DFT results

Calculations on Li<sub>3</sub>BrICl [Cc, #9] (+0.75% biaxial strain in the (100) plane) with r2SCAN yield a calculated minimum vertical band gap of 5.041 eV.
Calculations on Mg2Zn2SSe3 [P3m1] with PBEsol (remark: without LO-TO splitting) yield a highest Γ-point phonon frequency of 367 1/cm.
Calculations on BaPtWO6 [P312] with PET-OMat-S (machine-learned potential) (remark: without LO-TO splitting) yield a highest Γ-point phonon frequency of 714 1/cm.
With r2SCAN, we obtain for Pb3SeTe2 [Immm] (on the lattice of Ba3SeTe2) (remark: without LO-TO splitting) a highest Γ-point phonon frequency of 76 1/cm.
Calculations on GaPdLaCa [F-43m, #216] with LDA yield a mean density of states in a window of roughly ±0.2 eV centred on E<sub>F</sub> of 0.706 states/eV per atom and an average v<sub>F</sub> of 4.154 10⁵ m/s.
With PET-MAD-S 1.6 (machine-learned potential), we obtain for AlVNb<sub>6</sub> [Pm-3, #200] a speed of sound (longitudinal, polycrystalline) of 5.101 km s⁻¹, a polycrystalline shear wave velocity of 2.336 km s⁻¹ and a θ<sub>D</sub>^el of 301.7 K.
With HSE06, we obtain for NbHf<sub>2</sub>Ge [P4/mmm, #123] a mean density of states in a window of roughly ±0.2 eV centred on E<sub>F</sub> of 0.526 states/eV per atom and an average v<sub>F</sub> of 4.334 10⁵ m/s.
With OFR2, we obtain for B<sub>5</sub>P<sub>3</sub>NSb [R3m, #160] a mean density of states in a window of roughly ±0.2 eV centred on E<sub>F</sub> of 0.054 states/eV per atom.
With optB86b-vdW, we obtain for RhMo [P2<sub>1</sub>/m, #11] a mean atomic volume of 14 A^3/atom.
Calculations on NbAuAl [P-6m2] with WC yield a mean density of states in a window of roughly ±0.2 eV centred on E<sub>F</sub> of 0.642 states/eV per atom, an average v<sub>F</sub> of 2.855 10⁵ m/s and a structural energy difference relative to the P63/mmc form of 36.35 meV/atom.
Calculations on ordered Cu<sub>2</sub>HgSi<sub>0.5</sub>Ge<sub>0.5</sub>S<sub>4</sub> [Pm, #6] (+0.5% uniaxial strain along [100]) with HSE06 yield a d<sub>max</sub> from Hg to its first coordination shell of 2.592 Å and an avg. transverse strain ε<sub>T</sub> of -0.140 %.
Calculations on TlCs<sub>4</sub>Br<sub>5</sub> [I4, #79] (+0.5% biaxial strain in the (001) plane) with r2SCAN yield a mean atomic volume of 47 A^3/atom.